Calculated properties

According to r²SCAN+U, K<sub>2</sub>Co<sub>3</sub>(P<sub>2</sub>O<sub>7</sub>)<sub>2</sub>·2H<sub>2</sub>O (space group P2<sub>1</sub>/c) has an enthalpy of formation of -2.0 eV/atom.
At the r2SCAN level, Rb<sub>2</sub>NpO<sub>4</sub>(O<sub>2</sub>) (space group Immm) shows an enthalpy of formation of -2.0 eV/atom.
At the r2SCAN level, Na2AcOsO6 (space group P21/c) shows an enthalpy of formation of -2.0 eV/atom.
According to r2SCAN, Eu<sub>2</sub>O<sub>2</sub>Te (space group I4/mmm) has an enthalpy of formation of -2.7 eV/atom.
According to r²SCAN+rVV10, C<sub>7</sub>H<sub>6</sub>ClNO<sub>4</sub>S (space group P-1) has an enthalpy of formation of -0.2 eV/atom.
According to r2SCAN, BiRe3O12 (space group R3c) has an enthalpy of formation of -1.6 eV/atom.
At the r2SCAN level, AgOsCl<sub>6</sub> (space group P4<sub>2</sub>/m) shows an enthalpy of formation of -0.7 eV/atom.
At the r2SCAN level, MgPd3B (space group Cc) shows an enthalpy of formation of -0.5 eV/atom.
According to r2SCAN, YNiZnGa2 (space group I-4m2) has an enthalpy of formation of -0.5 eV/atom.
According to r2SCAN, Ni<sub>21</sub>Sn<sub>2</sub>B<sub>6</sub> (space group Fm-3m) has an enthalpy of formation of -0.3 eV/atom.
At the r²SCAN+rVV10 level, TaTe<sub>2</sub> (space group Fmm2) shows an enthalpy of formation of -0.4 eV/atom.
At the r2SCAN level, Y2Cu3AgAl4 (space group P-4m2) shows an enthalpy of formation of -0.4 eV/atom.
At the r2SCAN level, Sr2CaYS4 (space group P2/m) shows an enthalpy of formation of -2.4 eV/atom.
According to r2SCAN, KLiPuO<sub>3</sub> (space group P2<sub>1</sub>/m) has an enthalpy of formation of -2.6 eV/atom.
According to r²SCAN+U, MgMn<sub>2</sub>(PO<sub>4</sub>)<sub>2</sub>F<sub>2</sub> (space group P1) has an enthalpy of formation of -2.6 eV/atom.
According to r2SCAN, ZrAgSn<sub>2</sub> (space group P4/nmm) has an enthalpy of formation of -0.3 eV/atom.
At the r²SCAN+rVV10 level, Ba<sub>2</sub>YScS<sub>5</sub> (space group Cmc2<sub>1</sub>) shows an enthalpy of formation of -2.4 eV/atom.
According to r²SCAN+rVV10, Ni<sub>3</sub>PdSe<sub>8</sub> (space group C2/m) has an enthalpy of formation of -0.3 eV/atom.
According to r2SCAN, ScZn11Si (space group C2/m) has an enthalpy of formation of -0.1 eV/atom.
According to r2SCAN, ScZr<sub>12</sub>Al<sub>3</sub> (space group P4/mmm) has an enthalpy of formation of -0.2 eV/atom.
According to r2SCAN, TiRhIr<sub>4</sub> (space group Cmmm) has an enthalpy of formation of -0.5 eV/atom.
At the r2SCAN level, KHgAsO<sub>4</sub> (space group I-4) shows an enthalpy of formation of -1.3 eV/atom.
According to r2SCAN, AcHg<sub>2</sub>Al<sub>2</sub> (space group P4/nmm) has an enthalpy of formation of -0.4 eV/atom.
At the r2SCAN level, La<sub>2</sub>Pd<sub>3</sub>Sb (space group P6<sub>3</sub>/mmc) shows an enthalpy of formation of -1.0 eV/atom.